Calculations on a Hf atom (in ClHf; bonded to Cl, and to 4 O of the surface) of the adsorbed product of the step O-H* + (O)2HfCl2* → (O)3HfCl* + HCl (earlier: HfCl4 binds at O-H and loses Cl as HCl, then the grafted group loses Cl as HCl to another O-H) on hydroxylated monoclinic HfO2(001), with 7.6 bridging OH per nm² (coverage 0.95 per nm²) with HSE06 ΔSCF on r²SCAN+rVV10 geometries (remark: its lab check passed, but had no case like this; the product may have lower forms; less sure for a transition metal in a compound) yield a core-level Hf 4f7/2 binding-energy shift (relative to the substrate's own line) of -0.35 eV.